DFT results

formula; symmetry; functional; theoretical band gap [eV]
YScSi4CN6; P6_3mc, No. 186; DFT-HSE06; 3.39